1. low-density amorphous InGaZnO4 (4.75 g/cm³), O atom (bonded to 2 In and 1 Ga; 3.33 Å from the defect) at interstitial H (charge -1; as a hydroxyl; nearest metals Zn at 2.5 Å, In at 2.8 Å, Ga at 2.9 Å, In at 2.9 Å and Ga at 3.5 Å): LAK on r2SCAN geometries (remark: such values missed their lab check; a learned potential made the glass; it may ionize in a larger cell; metals trap two of the electrons, and in HSE06 such forms are almost never as stable as charge +1; includes a lasting rearrangement of the glass) quadrupole coupling C_Q of ¹⁷O 4.81 MHz